DFT results

r2SCAN gives Sr2TiO(AsO4)2 (Cc) a formation energy of -2.52 eV per atom.